First-principles data

r2SCAN+rVV10 gives cesium silver sulfide (Cs3AgS2) (space group R-3c) a nearest neighbours (Ag–S) of 2.34 Å and a nearest neighbours (Cs–S) of 3.50 Å. r2SCAN gives the Tc-Pt compound Tc3Pt (space group P63/mmc) a nearest neighbours (Tc–Tc) of 2.60 Å and a nearest neighbours (Tc–Pt) of 2.75 Å. r2SCAN predicts that the Fe-Zn-Al compound Fe7ZnAl4 (space group P-3m1) has a nearest neighbours (Fe–Fe) of 2.42 Å, a nearest neighbours (Fe–Al) of 2.48 Å and a nearest neighbours (Fe–Zn) of 2.51 Å. r2SCAN gives LaAg2Zn (space group Cmcm) a nearest neighbours (Ag–Zn) of 2.62 Å and a nearest neighbours (La–Zn) of 3.28 Å. r2SCAN gives yttrium bismuth molybdenum oxide (YBiMoO6) (space group P-31c) a nearest neighbours (Mo–O) of 1.92 Å, a nearest neighbours (Y–O) of 2.24 Å and a nearest neighbours (Bi–O) of 2.38 Å. r2SCAN gives SrAg2SiSe2S2 (space group C2) a nearest neighbours (Si–S) of 2.13 Å, a nearest neighbours (Si–Se) of 2.29 Å, a nearest neighbours (Ag–S) of 2.54 Å, a nearest neighbours (Ag–Se) of 2.57 Å and a nearest neighbours (Sr–S) of 3.15 Å. r2SCAN gives Rb2Ir3S6 (space group C2/m) a nearest neighbours (Ir–S) of 2.39 Å and a nearest neighbours (Rb–S) of 3.27 Å. r2SCAN gives calcium platinum germanide (CaPt3Ge2) (space group P6/mmm) a nearest neighbours (Pt–Ge) of 2.55 Å and a nearest neighbours (Ca–Ge) of 3.27 Å. r2SCAN predicts that CuCoGeS4 (space group Imma) has a nearest neighbours (Cu–S) of 2.26 Å, a nearest neighbours (Co–S) of 2.27 Å and a nearest neighbours (Ge–S) of 2.37 Å. r2SCAN+U+rVV10 predicts that potassium mercury manganese chloride (KHgMn2Cl8) (space group P-1) has a nearest neighbours (Mn–Cl) of 2.36 Å, a nearest neighbours (Hg–Cl) of 2.58 Å and a nearest neighbours (K–Cl) of 2.99 Å. r2SCAN predicts that MgPd3Al9 (space group C2/m) has a nearest neighbours (Pd–Al) of 2.58 Å and a nearest neighbours (Mg–Al) of 3.09 Å. r2SCAN predicts that barium silver gallium germanide (Ba2AgGa3Ge4) (space group P-4m2) has a nearest neighbours (Ga–Ge) of 2.56 Å, a nearest neighbours (Ag–Ge) of 2.71 Å and a nearest neighbours (Ba–Ag) of 3.48 Å. r2SCAN gives rubidium sodium osmium oxide (RbNaOs2O8) (space group C2/m) a nearest neighbours (Os–O) of 1.74 Å, a nearest neighbours (Na–O) of 2.34 Å and a nearest neighbours (Rb–O) of 2.94 Å. r2SCAN gives the Hf-Nb-Mo compound HfNbMo2 (space group P4/mmm) a nearest neighbours (Nb–Mo) of 2.78 Å and a nearest neighbours (Hf–Mo) of 2.88 Å. r2SCAN+rVV10 predicts that sodium thallium selenide (NaTl3Se2) (space group C2/m) has a nearest neighbours (Na–Se) of 2.82 Å and a nearest neighbours (Tl–Se) of 3.00 Å. r2SCAN+rVV10 predicts that the Rb-Na-Au-Bi compound Rb3NaAu2Bi2 (space group Pm) has a nearest neighbours (Au–Bi) of 2.73 Å, a nearest neighbours (Na–Au) of 3.34 Å, a nearest neighbours (Rb–Au) of 3.55 Å and a nearest neighbours (Rb–Bi) of 3.58 Å.